formula; system; method; remark; result
SiH overlayer on Rh(211); periodic surface cell of 1.07 square nanometres; optB88-vdW//rev-vdW-DF2; -; mean formation energy per adsorbate (15.0 per nm², against SiH4(g) and H2(g)) -1.21 eV
iodine adatom layer on the aluminum-terminated Al3Ta(110) surface; periodic surface cell of 1.4 square nanometres; optB88-vdW//rev-vdW-DF2; not checked against measurements; mean formation energy per adsorbate (6.5 per nm², against I2(g)) -1.45 eV
chlorine adatom layer on the silicon-terminated TaSi2(10-12) surface; periodic surface cell of 1.53 square nanometres; optB88-vdW//rev-vdW-DF2; "not checked against measurements; the surface itself rearranges; at best metastable in rev-vdW-DF2"; mean formation energy per adsorbate (9.2 per nm², against Cl2(g)) -1.96 eV
adlayer of Cp on Si-terminated Mo3Si(110); periodic surface cell of 2.03 square nanometres; rev-vdW-DF2; not checked against measurements; "mean formation energy per adsorbate (0.5 per nm², against CH4(g) and H2(g)) 5.15 eV; mean formation energy per adsorbate (1.5 per nm², against CH4(g) and H2(g)) 5.18 eV; mean formation energy per adsorbate (2.0 per nm², against CH4(g) and H2(g)) 5.18 eV; mean formation energy per adsorbate (2.5 per nm², against CH4(g) and H2(g)) 5.22 eV; mean formation energy per adsorbate (3.0 per nm², against CH4(g) and H2(g)) 5.30 eV; mean formation energy per adsorbate (3.4 per nm², against CH4(g) and H2(g)) 5.38 eV"
C49-TiSi2(021) slab (bulk axes a < c < b) with a layer of I adatoms on its Si-terminated surface; periodic surface cell of 1.36 square nanometres; optB88-vdW//rev-vdW-DF2; "not checked against measurements; the surface itself rearranges"; mean formation energy per adsorbate (8.8 per nm², against I2(g)) -1.07 eV
adlayer of atomic N on Si-terminated MnP-type RhSi(011) (axes b < a < c); periodic surface cell of 1.58 square nanometres; optB88-vdW//rev-vdW-DF2; "not checked against measurements; the surface itself rearranges; at best metastable in rev-vdW-DF2"; mean formation energy per adsorbate (13.9 per nm², against N2(g)) 0.68 eV
NH overlayer on Co(0001); periodic surface cell of 0.85 square nanometres; RPBE//rev-vdW-DF2; not checked against measurements; "mean formation energy per adsorbate (1.2 per nm², against NH3(g) and H2(g)) 0.23 eV; mean formation energy per adsorbate (4.7 per nm², against NH3(g) and H2(g)) 0.29 eV; mean formation energy per adsorbate (7.1 per nm², against NH3(g) and H2(g)) 0.34 eV; mean formation energy per adsorbate (9.4 per nm², against NH3(g) and H2(g)) 0.39 eV; mean formation energy per adsorbate (11.8 per nm², against NH3(g) and H2(g)) 0.66 eV; mean formation energy per adsorbate (14.1 per nm², against NH3(g) and H2(g)) 0.85 eV"
HCOO overlayer on Ni(111); periodic surface cell of 0.85 square nanometres; r²SCAN+rVV10//rev-vdW-DF2; "not checked against measurements; the surface itself rearranges; at best metastable in rev-vdW-DF2; a forced packing, past saturation; its magnetic state may differ from rev-vdW-DF2's"; mean formation energy per adsorbate (11.8 per nm², against H2O(g), CH4(g) and H2(g)) 2.13 eV
adsorption layer of OH on the (210) facet of TiSi (silicon termination, cell edges b < c < a); periodic surface cell of 0.97 square nanometres; RPBE//rev-vdW-DF2; "not checked against measurements; at best metastable in rev-vdW-DF2; lies above a mixture of thinner and denser layers in rev-vdW-DF2"; mean formation energy per adsorbate (12.3 per nm², against H2O(g) and H2(g)) -0.32 eV
an adlayer of iPr-amd on Al/Ni-terminated NiAl(110); 1.64 nm² cell, iPr-amd: N,N'-diisopropylacetamidinate; rev-vdW-DF2; not checked against measurements; "mean formation energy per adsorbate (0.6 per nm², against CH4(g), NH3(g) and H2(g)) 5.40 eV; mean formation energy per adsorbate (1.2 per nm², against CH4(g), NH3(g) and H2(g)) 5.40 eV; mean formation energy per adsorbate (1.8 per nm², against CH4(g), NH3(g) and H2(g)) 5.70 eV"
cobalt adatom layer on the silicon-terminated CoSi2(111) surface; periodic surface cell of 1.12 square nanometres; r²SCAN+rVV10//rev-vdW-DF2; not checked against measurements; mean formation energy per adsorbate (0.9 per nm², against Co(s)) -0.29 eV
NH2 overlayer on Ir(211); periodic surface cell of 1.09 square nanometres; RPBE//rev-vdW-DF2; "the surface itself rearranges; at best metastable in rev-vdW-DF2"; mean formation energy per adsorbate (17.4 per nm², against NH3(g) and H2(g)) 1.00 eV
OH adlayer on Si-terminated NbSi2(10-12); periodic surface cell of 1.53 square nanometres; r²SCAN+rVV10//rev-vdW-DF2; "not checked against measurements; lies above a mixture of thinner and denser layers in rev-vdW-DF2"; mean formation energy per adsorbate (5.9 per nm², against H2O(g) and H2(g)) -1.20 eV
CH-covered Al-terminated θ-CuAl2(001); periodic surface cell of 1.46 square nanometres; r²SCAN+rVV10//rev-vdW-DF2; "not checked against measurements; the surface itself rearranges"; mean formation energy per adsorbate (9.6 per nm², against CH4(g) and H2(g)) 1.11 eV
Cp overlayer on the (111) face of platinum; periodic surface cell of 1.29 square nanometres; rev-vdW-DF2; "not checked against measurements; at best metastable in rev-vdW-DF2; a forced packing, past saturation"; mean formation energy per adsorbate (3.9 per nm², against CH4(g) and H2(g)) 5.13 eV
SiH3-covered Si-terminated tetragonal WSi2(112); periodic surface cell of 1.24 square nanometres; r²SCAN+rVV10//rev-vdW-DF2; not checked against measurements; "mean formation energy per adsorbate (2.4 per nm², against SiH4(g) and H2(g)) -0.85 eV; mean formation energy per adsorbate (3.2 per nm², against SiH4(g) and H2(g)) -0.83 eV; mean formation energy per adsorbate (4.0 per nm², against SiH4(g) and H2(g)) -0.77 eV; mean formation energy per adsorbate (4.8 per nm², against SiH4(g) and H2(g)) -0.79 eV; mean formation energy per adsorbate (5.6 per nm², against SiH4(g) and H2(g)) -0.66 eV; mean formation energy per adsorbate (6.4 per nm², against SiH4(g) and H2(g)) -0.59 eV"
adlayer of CH on Al-terminated γ-TiAl(110); periodic surface cell of 1.37 square nanometres; optB88-vdW//rev-vdW-DF2; not checked against measurements; "mean formation energy per adsorbate (0.7 per nm², against CH4(g) and H2(g)) 0.67 eV; mean formation energy per adsorbate (2.2 per nm², against CH4(g) and H2(g)) 0.65 eV; mean formation energy per adsorbate (4.4 per nm², against CH4(g) and H2(g)) 0.80 eV; mean formation energy per adsorbate (6.6 per nm², against CH4(g) and H2(g)) 1.01 eV"
CH3O* adlayer on Si-terminated ZrSi2(021) (cell axes c < a < b); periodic surface cell of 0.92 square nanometres; rev-vdW-DF2; "not checked against measurements; the surface itself rearranges; at best metastable in rev-vdW-DF2; may be far too high, as forms that rebuild the surface were set aside"; "mean formation energy per adsorbate (12.0 per nm², against CH4(g), H2O(g) and H2(g)) 0.48 eV; mean formation energy per adsorbate (13.1 per nm², against CH4(g), H2O(g) and H2(g)) 0.67 eV"
atomic F adsorbed on Si-terminated IrSi(011) (axes b < a < c); periodic surface cell of 1.57 square nanometres; optB88-vdW//rev-vdW-DF2; not checked against measurements; "mean formation energy per adsorbate (0.6 per nm², against F2(g)) -4.37 eV; mean formation energy per adsorbate (2.5 per nm², against F2(g)) -4.37 eV; mean formation energy per adsorbate (5.1 per nm², against F2(g)) -4.31 eV"
(100) facet of TiN, N/Ti-terminated, with adsorbed NH; periodic surface cell of 1.07 square nanometres; rev-vdW-DF2; "not checked against measurements; the surface itself rearranges; may be far too high, as forms that rebuild the surface were set aside"; mean formation energy per adsorbate (7.5 per nm², against NH3(g) and H2(g)) 0.90 eV
NH2-covered Si-terminated tetragonal MoSi2(112); periodic surface cell of 1.24 square nanometres; r²SCAN+rVV10//rev-vdW-DF2; not checked against measurements; mean formation energy per adsorbate (0.8 per nm², against NH3(g) and H2(g)) -1.10 eV
Me-amd-covered Co/Si-terminated CoSi(100); 1.17 nm² cell, Me-amd: N,N'-dimethylacetamidinate; r²SCAN+rVV10//rev-vdW-DF2; "not checked against measurements; at best metastable in rev-vdW-DF2; a forced packing, past saturation; the slab's lower magnetic state isn't used"; mean formation energy per adsorbate (5.1 per nm², against CH4(g), NH3(g) and H2(g)) 5.02 eV
CN adlayer on the Si-terminated PtSi(011) surface (axes b < a < c); periodic surface cell of 1.58 square nanometres; optB88-vdW//rev-vdW-DF2; not checked against measurements; "mean formation energy per adsorbate (0.6 per nm², against CH4(g), NH3(g) and H2(g)) 2.14 eV; mean formation energy per adsorbate (2.5 per nm², against CH4(g), NH3(g) and H2(g)) 2.20 eV; mean formation energy per adsorbate (5.1 per nm², against CH4(g), NH3(g) and H2(g)) 2.27 eV; mean formation energy per adsorbate (10.1 per nm², against CH4(g), NH3(g) and H2(g)) 2.72 eV"
adlayer of hfac on Ru(0001); 1.59 nm² cell, hfac: hexafluoroacetylacetonate; RPBE//rev-vdW-DF2; "not checked against measurements; a forced packing, past saturation"; "mean formation energy per adsorbate (3.8 per nm², against H2O(g), CH4(g), HF(g) and H2(g)) 13.16 eV; mean formation energy per adsorbate (4.4 per nm², against H2O(g), CH4(g), HF(g) and H2(g)) 13.51 eV"